Calculated properties

formula; symmetry; system; experiment; theory; remark; result
orthorhombic MgZn5GeO8; Immm, No. 71; -; -; SCAN+rVV10; -; alloy formation enthalpy from the Fm-3m parent compounds Mg6GeO8 and Zn6GeO8 -0.335 meV atom⁻¹
cubic KFeF3; Pm-3m, No. 221; -; ordered moment 4.4 μB (perovskite, for Fe, neutron diffraction); r²SCAN+rVV10; -; "electronic DOS in a window of about ±0.4 eV centered on the Fermi energy 0.640 states/eV per atom; spin polarization near the Fermi level -100 %; max. atomic spin moment ms 3.591 Bohr magnetons"
hexagonal Y3NiGa3Sn2(10-10) surface; P-62m, No. 189; 12.4 Å film; -; HSE06; -; electronic DOS in a window of about ±0.2 eV centered on the Fermi energy 0.361 states/eV per atom
Cd4ZnS4Te; I-4m2; (100) surface, 8.3 Å film; -; HSE06; -; IP 5.6 eV
rhombohedral HgZn4SeTe4; R3m, No. 160; -; -; r²SCAN; -; calculated bandgap energy 0.4 eV
cubic NbWCo4; F-43m, No. 216; -; -; HSE06; -; magnetization M 1.4 μB/atom
monoclinic Ru5Pt7; Cm, No. 8; neutral C in an interstitial position (C_{i}), 36-atom cell; -; r²SCAN; -; electronic DOS in a window of about ±0.4 eV centered on the Fermi energy 0.972 states/eV per atom
orthorhombic AgBF4; Cmcm, No. 63; substitutional O on the F site (OF) (site 1 of 2), 1 in 24; -; MN15-L; -; "net μ_spin per cell 1 Bohr magnetons; max. atomic spin moment ms 0.358 Bohr magnetons"
trigonal BaZrPd2Sb2; P-3m1, No. 164; -; -; r²SCAN+SOC; doubtful: it includes the strain energy of another functional's geometry; enthalpy of formation -1.0 eV/atom
tetragonal ordered NaBr0.2I0.8(001) surface; I4/mmm, No. 139; 15.8 Å film; -; HSE06; -; "avg. NN distance rNN 3.121 Å; slab thickness d between the centres of the outermost atoms 12.81 Å; closest atom–atom distance 3.053 Å"
Ga2Al4AsSb5; C2; Te substituting for Sb (site 2 of 5), 1 in 15; -; PET-MAD-S 1.6 (machine-learned potential); -; substitutional energy -0.3 eV
tetragonal FeRhNi6; P4/mmm, No. 123; neutral antisite Rh on the Fe sublattice (RhFe), 32-atom cell; -; r²SCAN; -; "mean radial shift ⟨Δr⟩ of the defect's first neighbours (negative if inward) 0.029 Å; max. displacement of host atoms 0.031 Å"